{"compound": "a-InGaZnO4 model prepared by cooling at 270 K/ps", "system": "Zn atom (bonded to 3 O; to 4 O without the defect; 1.69 Å from the defect) at an O vacancy (charge 0; the missing O was bonded to 2 In and 1 Zn; nearest metals Zn at 1.7 Å, In at 1.9 Å, In at 2.4 Å, Zn at 2.9 Å and Zn at 3.1 Å)", "method": "DFT (r2SCAN)", "remark": "such values missed their lab check; a learned potential made the glass", "nuclear quadrupole coupling constant C_Q of ⁶⁷Zn [MHz]": -12.3, "asymmetry ηQ of the quadrupole coupling tensor": 0.60}
{"compound": "Ga2O3 in the amorphous state", "system": "Ga atom (neighbours O at 1.87, 1.88, 1.92, 1.94 and 2.22 Å; nearest metal Ga at 2.81 Å; 2.31 Å from the defect) at an O vacancy (charge +2; the missing O was bonded to 3 Ga; nearest metals Ga at 2.2 Å, Ga at 2.3 Å, Ga at 2.7 Å, Ga at 3.3 Å and Ga at 3.8 Å)", "method": "DFT (r2SCAN)", "remark": "such values missed their lab check; a learned potential made the glass", "NQCC C_Q for Ga-71 [MHz]": 27.0, "asymmetry ηQ of the quadrupole coupling tensor": 0.36}
{"compound": "amorphous SiO2 with 4.1 OH per nm²", "system": "reaction BuCCH → C6H9* + H* (by C-H scission, opening one of the surface's Si-O bonds; BuCCH = 1-hexyne), 1.45 nm² cell, gas at 10 Pa", "method": "transition-state theory on optB88-vdW//r2SCAN+rVV10", "remark": "r2SCAN+rVV10 missed its lab check on sticking probabilities; a higher saddle may lie on the way; one patch of a glass that a learned potential made; the slab has a lower form; with estimated vibrations", "log10 k_fwd (k_fwd in s⁻¹, adsorbed reactant) at 250 °C": -8.3}
{"compound": "SiOC(CF3)(CHC(CF3)(O))/Ir(111)", "method": "RPBE//rev-vdW-DF2", "remark": "the same calculation in rev-vdW-DF2 missed its lab check; some starts fell apart, so it may be short-lived", "formation energy w.r.t. H2O(g), CH4(g), SiH4(g), HF(g) and H2(g) [eV]": 10.58}
{"compound": "clean RuAl(110)", "system": "Si atom (bonded to 3 C and Cl) of intact adsorbed SiMe3Cl, 1.00 nm⁻² coverage", "method": "r2SCAN ΔSCF on r2SCAN+rVV10 geometries", "remark": "not checked against measurements; at best metastable, as a reacted form is lower", "initial-state part of the Si 2p3/2 shift (relative to Si bonded to 3 C and Cl in gaseous SiMe3Cl, after adding the adsorbate-free surface's work function) [eV]": 1.19}
{"compound": "loss of one O atom from adsorbed OCHNCH(O)CO to the Cu(111) surface, leaving OCHNCHCO* and O*", "method": "RPBE//rev-vdW-DF2", "remark": "not checked against measurements", "energy change of the surface reaction, each species adsorbed on its own [eV]": 0.55}
{"compound": "interstitial H near the interface of pseudomorphic Al0.25Ga0.75N on GaN(0001)", "system": "5.0 Å into the Al0.25Ga0.75N from interface 1, the Ga face, (0001), of GaN against Al0.25Ga0.75N, bonded to 1 Ga + 1 N at charge +1, bonded to 1 Al + 2 Ga at charge -1", "method": "hybrid DFT (HSE06)", "remark": "one site in one model; this method missed its lab check", "Fermi-contact term A_iso for H-1, atom of highest spin density, q = 0 [MHz]": 1181.2}
{"compound": "clean MgO(100) surface with an adsorbed Al_3 cluster", "system": "minimum-energy surface-parallel geometry", "method": "r2SCAN+rVV10", "d_min(Al-Al) in the cluster [Å]": 2.65, "distance to the nearest surface O atom [Å]": 1.95, "total Bader charge of the cluster [e]": 0.35, "total Hirshfeld spin moment of the cluster [Bohr magnetons]": 0.7, "metal–support adhesion energy of the whole cluster, with the free cluster held in its adsorbed shape (positive if bound) [eV]": 3.18}
{"compound": "amorphous In-Ga-Zn oxide (In:Ga:Zn = 3:1:1)", "system": "Zn atom (bonded to 4 O at 1.97 to 2.11 Å), defect-free, quenched sample 3", "method": "DFT (r2SCAN)", "remark": "such values missed their lab check; a learned potential made the glass", "nuclear quadrupole coupling constant C_Q of ⁶⁷Zn [MHz]": 35.4, "asymmetry ηQ of the quadrupole coupling tensor": 0.42}
{"compound": "the aqueous cleavage of the Ge-O bond of Ge(OGeH3)(OH)2-OGeH3 (a cluster model of GeO2) by HF", "system": "3 further explicit waters, etchant at 1 mol/L, associative path", "method": "ωB97M-V/C-PCM//B3LYP-D4", "remark": "this method missed its lab check; the change with temperature is unreliable", "log10 of the pseudo-first-order Eyring rate constant per bond in s⁻¹ at 80 °C and 1 mol/L etchant": 4.3}
{"compound": "parallel bilayer of GaS on H-MoTe2 in AbA BccB stacking", "system": "stacking sequence read from the bottom up, capital letters denote anions, lattice-matched by strain", "method": "r2SCAN+rVV10", "remark": "not checked against measurements", "van der Waals gap (distance between facing atomic planes) [Å]": 3.374, "potential step (top vacuum minus bottom vacuum) [mV]": 6.1, "interlayer shear frequency ωS in the rigid-layer model [cm^-1]": 15.9, "interlayer breathing frequency ωLB in the rigid-layer model [cm^-1]": 26.9, "sheet density of electrons donated by the lower layer to the upper layer [×10¹² cm⁻²]": 0.52}
{"compound": "dissociative electron attachment to gas-phase IrO2F2 yielding IrO2F⁻ + F", "method": "r2SCAN-D4//ωB97X-D3(BJ)", "remark": "not checked against measurements", "0 K thermochemical threshold energy [eV]": 0.01}